GGA-PBEsol run on Ga₂AlP₃ (space group I4̄m2, #119), (100)-oriented surface, 5.8 Å thin film finished: theoretical band gap = 0.3 eV
HSE03 run on Li9BiSb2 (space group Immm) finished: theoretical band gap = 1.0 eV
HSE06 hybrid DFT run on YScAl₄N₆ (space group Pm, #6) finished: theoretical band gap = 2.5 eV
GGA-PBE run on GeSiCSn (space group R3m, #160), (112̄0)-oriented surface, 3.7 Å thin film finished: theoretical band gap = 0.8 eV